First-principles data

With r2SCAN, we obtain for PdAgF3 (Pnma, #62) a crystallographic density D_x of 6.45 g cm⁻³, an E_hull (compound itself excluded from the hull) of -2 meV/atom and a cohesive energy (E_coh) of 3.25 eV per atom.
Calculations on InAgRb2Br6 (I4/m, #87) with r2SCAN+rVV10 yield a crystallographic density D_x of 4.58 g cm⁻³, an E_hull (compound itself excluded from the hull) of 2 meV/atom and a cohesive energy (E_coh) of 2.96 eV per atom.
Calculations on W2LuB4 (Immm, #71) with r2SCAN yield a crystallographic density D_x of 13.38 g cm⁻³, an E_hull (compound itself excluded from the hull) of -3 meV/atom, a cohesive energy (E_coh) of 6.99 eV per atom and a density of states at the Fermi level of 0.16 per eV per atom.
With r2SCAN+D4, we obtain for AgLuOSe (Pmmn, #59) a crystallographic density D_x of 8.04 g cm⁻³.
Calculations on BeCN2 (I-4m2, #119) with r2SCAN+rVV10 yield a crystallographic density D_x of 2.17 g cm⁻³ and a cohesive energy (E_coh) of 5.87 eV per atom.
Calculations on CdEu2Li (I4/mmm, #139) with r2SCAN yield a crystallographic density D_x of 5.74 g cm⁻³, an E_hull (compound itself excluded from the hull) of 17 meV/atom, a cohesive energy (E_coh) of 1.93 eV per atom and a density of states at the Fermi level of 0.93 per eV per atom.
With r2SCAN, we obtain for Au2MgO4 (P-42c, #112) a crystallographic density D_x of 8.42 g cm⁻³ and a cohesive energy (E_coh) of 3.67 eV per atom.
Calculations on FeMnLa2O6 (R-3, #148) with PBE yield a crystallographic density D_x of 6.76 g cm⁻³, an E_hull (compound itself excluded from the hull) of 2 meV/atom, a cohesive energy (E_coh) of 6.11 eV per atom and a density of states at the Fermi level of 0.32 per eV per atom.